OH-terminated amorphous InGaZnO₄ (6.9 OH nm⁻²), surface Ga atom (bonded to 4 O; 2.5 Å below the surface's top heavy atom; one of 2 alike) / r²SCAN ΔSCF on r²SCAN+rVV10 geometries (remark: its lab check passed, but had no case like this; one small patch, and a learned potential made the glass; the surface is metastable, as it has a lower form; its calibration, in a metal, may not carry over) / Ga 2p3/2 CEBE (vs. vacuum, calibrated to one measured line): 1122.23 eV